Calculated properties

| Crystal | Space group | Method | Result | measured |
|---|---|---|---|---|
| hexagonal LaF<sub>3</sub> | P6<sub>3</sub>/m | r²SCAN | density 4.93 g/cc; atomisation energy per atom 6.10 eV/atom | LaF3 (LaF3 type, P-3c1): density = 5.93 g/cm³ (X-ray density from lattice constants, X-ray diffraction); LaF3 (P-3c1): cohesive energy = 6.13 eV per atom (heats of formation) |
| CaGa2S4 | I-4 | r²SCAN | density 3.14 g/cc; atomisation energy per atom 4.07 eV/atom | - |
| trigonal Ti<sub>2</sub>Hf<sub>4</sub>ScC | P-3m1 | r²SCAN | density 9.43 g/cc; atomisation energy per atom 6.06 eV/atom; electronic density of states at the Fermi level N(E<sub>F</sub>) 0.653 per eV per atom | - |
| rhombohedral SrAs | R-3m | r2SCAN+rVV10 | density 4.41 g/cc; atomisation energy per atom 3.76 eV/atom; electronic density of states at the Fermi level N(E<sub>F</sub>) 0.195 per eV per atom | - |
| AgTe2 | P-3m1 | r2SCAN+rVV10 | density 7.57 g/cc; energy above the lowest-energy combination of other phases 49 meV per atom; atomisation energy per atom 2.72 eV/atom; electronic density of states at the Fermi level N(E<sub>F</sub>) 0.51 per eV per atom | - |
| rhombohedral MnBr<sub>3</sub> | R-3c | r2SCAN+U+rVV10 | density 4.68 g/cc; energy above the lowest-energy combination of other phases 135 meV per atom; electronic density of states at the Fermi level N(E<sub>F</sub>) 0.46 per eV per atom | - |
| trigonal CdBi<sub>2</sub>Te<sub>3</sub> | P-3m1 | r²SCAN | density 7.77 g/cc; atomisation energy per atom 2.25 eV/atom; electronic density of states at the Fermi level N(E<sub>F</sub>) 0.214 per eV per atom | - |
| trigonal Bi<sub>2</sub>Mn<sub>2</sub>Mg | P-3m1 | r2SCAN+rVV10 | density 7.17 g/cc; energy above the lowest-energy combination of other phases 97 meV per atom; atomisation energy per atom 2.80 eV/atom | - |
| orthorhombic SnInSeBr | Pmn2<sub>1</sub> | vdW-DF3-opt2 | density 5.60 g/cc; energy above the lowest-energy combination of other phases 7 meV per atom | - |
| RbTaMoO6 | P41 | r²SCAN | density 5.39 g/cc; energy above the lowest-energy combination of other phases 4 meV per atom; atomisation energy per atom 6.06 eV/atom | - |
| rhombohedral RuHfNaH<sub>6</sub> | R3 | r²SCAN | density 6.82 g/cc; atomisation energy per atom 3.38 eV/atom; electronic density of states at the Fermi level N(E<sub>F</sub>) 0.324 per eV per atom | - |
| trigonal Tl<sub>3</sub>CdTb<sub>2</sub> | P3m1 | GGA-PBEsol | density 11.41 g/cc; electronic density of states at the Fermi level N(E<sub>F</sub>) 0.49 per eV per atom | - |
| cubic Tc<sub>2</sub>USi | Fm-3m | r²SCAN | density 11.81 g/cc; atomisation energy per atom 5.91 eV/atom; electronic density of states at the Fermi level N(E<sub>F</sub>) 0.804 per eV per atom | - |
| monoclinic BeYRbF<sub>6</sub> | P2<sub>1</sub>/m | r²SCAN | density 4.01 g/cc; energy above the lowest-energy combination of other phases -20 meV per atom; atomisation energy per atom 5.44 eV/atom | - |
| trigonal Ir<sub>3</sub>NaO<sub>9</sub> | P-3m1 | r²SCAN | density 7.61 g/cc; energy above the lowest-energy combination of other phases 260 meV per atom; atomisation energy per atom 4.33 eV/atom; electronic density of states at the Fermi level N(E<sub>F</sub>) 0.32 per eV per atom | - |
| Zn4B6O13 | I-43m | r²SCAN | density 4.27 g/cc; energy above the lowest-energy combination of other phases -39 meV per atom; atomisation energy per atom 5.78 eV/atom | - |
| rhombohedral InNi<sub>2</sub>SbO<sub>6</sub> | R3 | r2SCAN+U | density 6.70 g/cc | - |
| Cs2ZnBr4 | Pnma, no. 62 | r2SCAN+rVV10 | density 4.19 g/cc; energy above the lowest-energy combination of other phases -18 meV per atom; atomisation energy per atom 2.98 eV/atom | - |
| tetragonal InBaTl<sub>3</sub>I<sub>6</sub> | I4mm | r2SCAN+rVV10 | density 6.19 g/cc; energy above the lowest-energy combination of other phases 36 meV per atom; atomisation energy per atom 2.90 eV/atom | - |
| rhombohedral InPbI<sub>3</sub> | R-3 | BEEF-vdW | density 4.68 g/cc | - |
| tetragonal CuErSb<sub>2</sub> | P4/nmm | r²SCAN | density 8.81 g/cc; energy above the lowest-energy combination of other phases 14 meV per atom; electronic density of states at the Fermi level N(E<sub>F</sub>) 0.30 per eV per atom | - |
| monoclinic Zn<sub>2</sub>NaCl<sub>5</sub> | P2<sub>1</sub> | r2SCAN+rVV10 | density 2.72 g/cc; energy above the lowest-energy combination of other phases 49 meV per atom; atomisation energy per atom 2.94 eV/atom | - |
| LiMgRh | F-43m | r2SCAN+rVV10 | density 4.19 g/cc; energy above the lowest-energy combination of other phases 483 meV per atom; atomisation energy per atom 2.90 eV/atom; electronic density of states at the Fermi level N(E<sub>F</sub>) 0.29 per eV per atom | - |
| orthorhombic Ga<sub>3</sub>ErCa<sub>2</sub> | Cmcm | r²SCAN | density 5.10 g/cc; energy above the lowest-energy combination of other phases 24 meV per atom; electronic density of states at the Fermi level N(E<sub>F</sub>) 0.53 per eV per atom | - |
| Ni2In-type Mg<sub>2</sub>Ge | - | GGA-PBEsol | density 3.49 g/cc; electronic density of states at the Fermi level N(E<sub>F</sub>) 0.32 per eV per atom | Mg2Ge (Fm-3m): density = 3.09 g/cm³ (298 K) |
| trigonal Al<sub>19</sub>Y<sub>14</sub>B<sub>6</sub> | P-3m1 | r²SCAN | density 4.08 g/cc; atomisation energy per atom 4.71 eV/atom; electronic density of states at the Fermi level N(E<sub>F</sub>) 0.478 per eV per atom | - |
| rhombohedral LaSr<sub>3</sub>Sb<sub>3</sub> | R3c | r²SCAN | density 5.17 g/cc; atomisation energy per atom 3.79 eV/atom | - |
| hexagonal In<sub>2</sub>Pd<sub>3</sub>Mg | P6/mmm | GGA-PBEsol | density 8.09 g/cc; electronic density of states at the Fermi level N(E<sub>F</sub>) 0.30 per eV per atom | - |
| orthorhombic SnCdSr | Pnma | r²SCAN | density 6.05 g/cc; energy above the lowest-energy combination of other phases 5 meV per atom; atomisation energy per atom 2.67 eV/atom; electronic density of states at the Fermi level N(E<sub>F</sub>) 0.15 per eV per atom | - |
| monoclinic VRhO<sub>4</sub> | Cc | r²SCAN | density 5.84 g/cc; atomisation energy per atom 5.42 eV/atom | - |
| tetragonal Cd<sub>2</sub>Au<sub>4</sub>Ca | I4/mmm | r²SCAN | density 12.29 g/cc; energy above the lowest-energy combination of other phases -21 meV per atom; atomisation energy per atom 3.05 eV/atom; electronic density of states at the Fermi level N(E<sub>F</sub>) 0.27 per eV per atom | - |
| L12 AlCu<sub>3</sub> | Pm-3m | GGA-PBEsol | density 7.55 g/cc; electronic density of states at the Fermi level N(E<sub>F</sub>) 0.30 per eV per atom | - |